Simulation summary

At the r²SCAN+rVV10 level, monoclinic C$_{10}$H$_{8}$AgClN$_{2}$ (C2/c) shows a highest phonon frequency of 3179 cm-1.
At the r²SCAN+U level, BaMn(SO4)2 (R-3) shows a highest phonon frequency of 1197 cm-1, a highest longitudinal phonon frequency at gamma of 1190 cm-1, a mean phonon frequency of 471 cm-1, a Debye temperature of the mean phonon frequency of 904 K, a widest phonon gap of 344 cm-1 and a zero point energy of 87.6 meV/atom.
At the r2SCAN meta-GGA level, La2HfO5 (Pnma) shows a highest phonon frequency of 753 cm-1, a mean phonon frequency of 290 cm-1, a Debye temperature of the mean phonon frequency of 556 K, a widest phonon gap of 0 cm-1, a zero point energy of 53.9 meV/atom and an isochoric specific heat at 298 K of 0.308 J/(g K).
According to r2SCAN meta-GGA, full-Heusler Ru$_{2}$TiSi (remark: may be too low, without LO-TO splitting) has a highest phonon frequency of 444 cm-1.
At the r²SCAN+rVV10 level, paraguanajuatite (Bi$_{2}$Se$_{3}$) shows a highest phonon frequency of 183 cm-1, a mean phonon frequency of 103 cm-1, a Debye temperature of the mean phonon frequency of 198 K, a widest phonon gap of 0 cm-1, a zero point energy of 19.2 meV/atom and an isochoric specific heat at 298 K of 0.186 J/(g K). Experimentally, it has a Debye temperature of 182 K.
According to r²SCAN+rVV10, monoclinic Ba$_{5}$SrS$_{6}$ (C2/m) has a highest phonon frequency of 265 cm-1, a highest longitudinal phonon frequency at gamma of 265 cm-1, a mean phonon frequency of 137 cm-1, a Debye temperature of the mean phonon frequency of 263 K, a widest phonon gap of 7 cm-1 and a zero point energy of 25.5 meV/atom.
At the r²SCAN+rVV10 level, C6H6LiNO4 (P2_1/c) shows a highest phonon frequency of 3481 cm-1, a highest longitudinal phonon frequency at gamma of 3481 cm-1, a mean phonon frequency of 1024 cm-1, a Debye temperature of the mean phonon frequency of 1964 K, a widest phonon gap of 1424 cm-1 and a zero point energy of 190.4 meV/atom.
At the r2SCAN meta-GGA level, orthorhombic SrAl$_{2}$SiO$_{3}$N$_{2}$ (P2$_{1}$2$_{1}$2$_{1}$) shows a highest phonon frequency of 1036 cm-1, a highest longitudinal phonon frequency at gamma of 1036 cm-1, a mean phonon frequency of 478 cm-1, a Debye temperature of the mean phonon frequency of 918 K, a widest phonon gap of 40 cm-1 and a zero point energy of 89.0 meV/atom.
At the r²SCAN+rVV10 level, graphite (C) (P6$_{3}$/mmc) shows a highest phonon frequency of 1627 cm-1, a mean phonon frequency of 939 cm-1, a Debye temperature of the mean phonon frequency of 1800 K, a widest phonon gap of 0 cm-1, a zero point energy of 174.5 meV/atom and an isochoric specific heat at 298 K of 0.698 J/(g K). As measured, it has a Debye temperature of 402 K (graphite, 0 K).
According to r²SCAN+rVV10, In2ZrS3 (P21/m) (remark: may be too low, without LO-TO splitting) has a highest phonon frequency of 328 cm-1.
At the r2SCAN meta-GGA level, triclinic AlPSeS$_{3}$ (P1) shows a highest phonon frequency of 571 cm-1, a highest longitudinal phonon frequency at gamma of 567 cm-1, a mean phonon frequency of 268 cm-1, a Debye temperature of the mean phonon frequency of 515 K, a widest phonon gap of 34 cm-1 and a zero point energy of 49.9 meV/atom.
At the r²SCAN+rVV10 level, monoclinic Sb$_{4}$Te$_{3}$Se$_{3}$ (Cm) (remark: may be too low, without LO-TO splitting) shows a highest phonon frequency of 192 cm-1.